Simulation summary

We ran PBEsol on C49 TiSi2 (space group Cmcm) and found that its density of states within about 0.2 eV of the Fermi level is 0.273 states/eV per atom.
When Mg1 S4 Se1 Zn4 (space group R3m) is calculated with PBEsol, the lowest optical phonon at the zone centre (negative if imaginary) is 38.80 cm⁻¹.
We ran PBE+D3(BJ) on a 2D sheet of Ga1 In1 Se2 (space group P63mc) (2 layers) (remark: doubtful) and found that its ionization energy is 5.41 eV.
When silicon-site indium (In_Si) (site 1 of 2) in 6R-CaSi2 (space group R-3m) (1 in 16) is calculated with LDA, the density of states within about 0.4 eV of the Fermi level is 0.177 states/eV per atom.
We ran MACE-MPA-0 (machine-learned potential) on Ge1 Ni2 Si1 (space group P21/m) and found that its volume is 12.9 Å³ per atom.
When In substituting for Sn in Ba2SnO4 (space group Pbam) (1 in 4) is calculated with r²SCAN, the substitution energy is 2.02 eV.
We ran HSE06 on niobium-site hafnium (Hf_Nb) (site 1 of 2) in Bi1 Nb2 O10 Ta1 (space group Amm2) (1 in 4) and found that its computed gap between filled and empty levels is 0.681 eV, its net spin moment of the cell is 1 μB and its largest spin moment on one atom is 0.235 μB.
We ran r²SCAN on full-Heusler Co2ZrGa and found that its density of states within about 0.2 eV of the Fermi level is 0.346 states/eV per atom, its mean Fermi velocity is 4.019 10⁵ m/s, its spin polarisation near the Fermi level is 85.01 % and its largest spin moment on one atom is 0.749 μB.
When rock-salt ZnO (space group Fm-3m) is calculated with HSE06@PBE, the computed widest gap near the Fermi level is 2.505 eV and the computed gap between filled and empty levels is 2.505 eV. Measurements on ZnO (hexagonal) find a band gap of 3.3 eV (298 K, direct, approximate).
When the (11-20) surface of Zn4SSe3 (space group R3m) (9.8 Å film) is calculated with PBEsol, the ionization energy is 5.73 eV.
When Sc2In3AlN6 (space group C2/m) is calculated with PBEsol, the lowest optical phonon at the zone centre (negative if imaginary) is 116.5 cm⁻¹, the mean electronic relative permittivity is 8.798 and the long-wavelength refractive index (mean over directions) is 2.966.
When magnesium-site indium (In_Mg) (site 1 of 2) in Ge1 Mg2 O6 Sn1 (space group R3) (1 in 8) is calculated with PW91, the computed widest gap near the Fermi level is 2.125 eV and the computed gap between filled and empty levels is 0.000 eV.